Compound, Space group, System, Functional, Remark, Result
monoclinic Au8Cu3, C2/m, -, vdW-DF3-opt1, -, mean density of states in a window of roughly ±0.4 eV centred on EF 0.297 states/eV per atom
Au2ZnGa2, P63/mmc, -, HISS, -, mean density of states in a window of roughly ±0.4 eV centred on EF 0.298 states/eV per atom
tetragonal Cu2SiTe4, P-42m, "substitutional Ag impurity at the Cu site, substituted fraction x = 1/8", DFT-PBEsol, -, mean density of states in a window of roughly ±0.4 eV centred on EF 0.626 states/eV per atom
rhombohedral La4In3, R-3, -, DFT-PBEsol, -, mean density of states in a window of roughly ±0.4 eV centred on EF 1.024 states/eV per atom; VRH shear modulus G 17.97 GPa; E_Hill 48.08 GPa; C11 83.10 GPa; C12 39.96 GPa; C13 25.87 GPa
tetragonal YbCu2, I41/amd, -, DFT-PBEsol, -, mean density of states in a window of roughly ±0.4 eV centred on EF 0.499 states/eV per atom
rhombohedral Ba3Mn2CoO9, R3m, -, DFT-PBEsol, -, mean density of states in a window of roughly ±0.4 eV centred on EF 0.398 states/eV per atom; spin polarisation in the vicinity of the Fermi level -39.66 %; maximum spin magnetic moment on a single atom 2.307 μB
InGa2NAs2, Imm2, "Si substituting for Ga (next to 4 As), 10% Si", DFT (LDA), -, mean density of states in a window of roughly ±0.4 eV centred on EF 0.129 states/eV per atom
orthorhombic La4Te7, Cmm2, "substitutional I impurity at the Te site (5-fold site), substituted fraction x = 1/21", r2SCAN+D3(BJ)-ATM, -, mean density of states in a window of roughly ±0.4 eV centred on EF 0.169 states/eV per atom
tetragonal Pt3Al, P4/mbm, "substitutional Rh impurity at the Pt site (site 3 of 3), substituted fraction x = 1/24", HISS, -, mean density of states in a window of roughly ±0.4 eV centred on EF 0.384 states/eV per atom
PdNiCuSn, I-4m2, -, DFT-PBEsol, -, mean density of states in a window of roughly ±0.4 eV centred on EF 0.442 states/eV per atom
trigonal CoCuAl, P3m1, "neutral missing Co atom, supercell of 27 atoms", DFT-PBEsol, -, mean density of states in a window of roughly ±0.4 eV centred on EF 0.760 states/eV per atom; spin polarisation in the vicinity of the Fermi level -30.65 %; M_tot per cell 7.346 μB; maximum spin magnetic moment on a single atom 0.977 μB
cubic Zr6AuSn, Pm-3, "neutral missing Zr atom, supercell of 32 atoms", r2SCAN+SOC, -, mean density of states in a window of roughly ±0.4 eV centred on EF 0.929 states/eV per atom
orthorhombic WAlO4, Cmmm, "substitutional Sc impurity at the W site, substituted fraction x = 1/4", DFT (r2SCAN), "doubtful: the average over energy may be far from the value at the Fermi level itself, and can even change the other way", mean density of states in a window of roughly ±0.4 eV centred on EF 0.120 states/eV per atom
La3PSe2, Immm, -, hybrid DFT (HSE06), -, mean density of states in a window of roughly ±0.4 eV centred on EF 0.364 states/eV per atom
monoclinic PdAu, C2/m, "neutral H interstitial, supercell of 36 atoms", HSE03, "doubtful: the average over energy may be far from the value at the Fermi level itself, and can even change the other way", mean density of states in a window of roughly ±0.4 eV centred on EF 0.479 states/eV per atom
tetragonal TiRu6Al5, I4/mmm, -, vdW-DF-cx, -, mean density of states in a window of roughly ±0.4 eV centred on EF 0.706 states/eV per atom